{"compound": "β-phase Ga2O3(001) with an amorphous SiO2 overlayer", "system": "Ga atom (bonded to 5 O at 1.87 to 2.04 Å; 1.2 Å into the β-Ga2O3 from the interface) in a stack", "method": "DFT-HSE06", "remark": "one small model of the interface", "ground-state intrinsic atomic orbital (IAO) charge on the gallium atom [e]": 1.18}